Computed values

With r2SCAN+rVV10, we obtain for the reaction S-S + HCl → S-Cl + H-S of one molecule with one S-S bond in GeS2 with an amorphous structure (at one 2.06 Å bond picked as typical, with the attacked S bonded to 1 S and 1 Ge, and the leaving S to 1 S and 1 Ge at an angle of 95° to the bond, in the product) (remark: a learned potential made the glass) an attacked sulfur to leaving sulfur distance of 4.24 Å, a distance of the molecule's chlorine atom from the attacked sulfur atom of 2.03 Å, a distance of the transferred hydrogen atom from the molecule's chlorine atom of 2.24 Å and a distance between the leaving S and the transferred H of 1.35 Å.